DFT results

rev-vdW-DF2 predicts that TiS2 in P63mc has an elastic stiffness coefficient c44 of 7.54 GPa and a ν_H of 0.256.
PET-OMat-S (machine-learned potential) predicts that AuNbRhZn in I-4m2 has an elastic stiffness coefficient c44 of 49.15 GPa and a ν_H of 0.378.